Calculations on a La2AgIn3(11-20) slab [P3m1] (9.8 Å slab) with PET-OMAD-S (machine-learned potential) yield a surface energy σ of 0.87 J/m^2.
With MS2, we obtain for MgHgZn6S4Se4 [Fmm2] (remark: doubtful: it includes the strain energy of another functional's geometry) an E_mix (ref. HgZn3S2Se2 and MgZn3S2Se2, both Pmm2) of -1.887 meV/atom.
With DFT-HSE06, we obtain for the (110) surface of HfTiGe4 [C2/m] (11.8 Å film) (remark: doubtful: it includes the strain energy of another functional's geometry) a surface energy σ of 1.24 J/m^2.
With DFT-HSE06, we obtain for a cadmium dopant on a zinc site (Cd(Zn)) in KLiZnO2 [C2/m] (substituted fraction x = 1/6) a calculated largest eigenvalue gap in the neighborhood of the Fermi level of 3.687 eV and a calculated energy of the lowest unoccupied state relative to the highest occupied state of 3.687 eV.